Q: What does GGA-PBEsol give for a neutral C interstitial in TiCrIr6 in P-6m2 (24-atom cell)?
A: The electronic DOS in a window of about ±0.4 eV centered on the Fermi energy is 0.612 states/eV per atom.